monoclinic CeClCsS2 in P21/m, No. 11 | r2SCAN+rVV10 | mean Bader basin volume (Cs): 37.0 Å³ | mean Bader basin volume (Ce): 18.6 Å³ | mean Bader basin volume (S): 32.9 Å³ | mean Bader basin volume (Cl): 36.3 Å³
monoclinic As2In2Sr in P21/m, No. 11 | r2SCAN+rVV10 | mean Bader basin volume (Sr): 20.5 Å³ | mean Bader basin volume (In): 24.9 Å³ | mean Bader basin volume (As): 34.0 Å³
orthorhombic ErGePd2 in Pnma, No. 62 | r2SCAN | mean Bader basin volume (Er): 15.5 Å³ | mean Bader basin volume (Pd): 19.9 Å³ | mean Bader basin volume (Ge): 16.1 Å³
tetragonal InPd9Sn2 in P4/mmm, No. 123 | r2SCAN | mean Bader basin volume (Pd): 16.3 Å³ | mean Bader basin volume (In): 14.7 Å³ | mean Bader basin volume (Sn): 15.4 Å³
Sc8Pd2Pt in C2/m | r2SCAN | mean Bader basin volume (Sc): 14.1 Å³ | mean Bader basin volume (Pd): 37.9 Å³ | mean Bader basin volume (Pt): 42.6 Å³
C12H8O3S in P-1 | r2SCAN+rVV10 | mean Bader basin volume (C): 10.3 Å³ | mean Bader basin volume (H): 6.3 Å³ | mean Bader basin volume (O): 17.3 Å³ | mean Bader basin volume (S): 6.6 Å³
monoclinic Ba3F3N in P21/m, No. 11 | r2SCAN | mean Bader basin volume (Ba): 26.7 Å³ | mean Bader basin volume (N): 21.6 Å³ | mean Bader basin volume (F): 17.3 Å³
BaYAuSe2S in Cmcm | r2SCAN+rVV10 | mean Bader basin volume (Ba): 25.9 Å³ | mean Bader basin volume (Y): 14.8 Å³ | mean Bader basin volume (Au): 22.9 Å³ | mean Bader basin volume (Se): 31.7 Å³ | mean Bader basin volume (S): 24.9 Å³
orthorhombic C3FeSc3 in Cmcm, No. 63 | r2SCAN | mean Bader basin volume (Sc): 10.2 Å³ | mean Bader basin volume (Fe): 14.9 Å³ | mean Bader basin volume (C): 15.3 Å³
trigonal IrLa2 in P-3m1, No. 164 | r2SCAN+rVV10 | mean Bader basin volume (La): 34.2 Å³ | mean Bader basin volume (Ir): 35.0 Å³
Zr4NiCu in I422 | r2SCAN | mean Bader basin volume (Zr): 18.8 Å³ | mean Bader basin volume (Ni): 18.6 Å³ | mean Bader basin volume (Cu): 18.1 Å³
triclinic C6Li4O18V3 in P-1, No. 2 | r2SCAN+U | mean Bader basin volume (Li): 3.2 Å³ | mean Bader basin volume (V): 8.7 Å³ | mean Bader basin volume (C): 2.8 Å³ | mean Bader basin volume (O): 13.8 Å³
monoclinic Au2Cu6Zn in C2/m, No. 12 | r2SCAN | mean Bader basin volume (Cu): 11.9 Å³ | mean Bader basin volume (Au): 19.1 Å³ | mean Bader basin volume (Zn): 11.7 Å³
trigonal Cd2F9K3Na in P-3m1, No. 164 | r2SCAN | mean Bader basin volume (K): 20.7 Å³ | mean Bader basin volume (Na): 7.2 Å³ | mean Bader basin volume (Cd): 12.8 Å³ | mean Bader basin volume (F): 16.3 Å³
Rb3AcSb2O6 in P-3m1 | r2SCAN | mean Bader basin volume (Rb): 26.6 Å³ | mean Bader basin volume (Ac): 21.6 Å³ | mean Bader basin volume (Sb): 28.7 Å³ | mean Bader basin volume (O): 18.0 Å³
La4Cu3Sb8 in P-4m2 | r2SCAN+rVV10 | mean Bader basin volume (La): 22.7 Å³ | mean Bader basin volume (Cu): 15.2 Å³ | mean Bader basin volume (Sb): 31.8 Å³
monoclinic Sc2Se3 in P21/m, No. 11 | r2SCAN+rVV10 | mean Bader basin volume (Sc): 10.8 Å³ | mean Bader basin volume (Se): 33.3 Å³
monoclinic GaMgZn3 in P21/m, No. 11 | r2SCAN | mean Bader basin volume (Mg): 7.1 Å³ | mean Bader basin volume (Zn): 17.9 Å³ | mean Bader basin volume (Ga): 22.5 Å³
tetragonal HfO6TaTl in P42nm, No. 102 | r2SCAN | mean Bader basin volume (Tl): 15.2 Å³ | mean Bader basin volume (Hf): 10.1 Å³ | mean Bader basin volume (Ta): 9.1 Å³ | mean Bader basin volume (O): 13.6 Å³
Ba2Ir2Ga2B in C2/m | r2SCAN | mean Bader basin volume (Ba): 27.8 Å³ | mean Bader basin volume (Ir): 27.8 Å³ | mean Bader basin volume (Ga): 22.5 Å³ | mean Bader basin volume (B): 11.1 Å³
monoclinic Hf4La8MgO20 in Pm, No. 6 | r2SCAN | mean Bader basin volume (La): 18.9 Å³ | mean Bader basin volume (Mg): 14.8 Å³ | mean Bader basin volume (Hf): 12.3 Å³ | mean Bader basin volume (O): 15.8 Å³
MgAg2Cd in Fm-3m | r2SCAN | mean Bader basin volume (Mg): 6.3 Å³ | mean Bader basin volume (Ag): 23.6 Å³ | mean Bader basin volume (Cd): 19.6 Å³
orthorhombic MnRh5 in Amm2, No. 38 | r2SCAN | mean Bader basin volume (Mn): 10.2 Å³ | mean Bader basin volume (Rh): 14.4 Å³
tetragonal IrMn3 in P4/mmm, No. 123 | r2SCAN | mean Bader basin volume (Mn): 12.2 Å³ | mean Bader basin volume (Ir): 20.3 Å³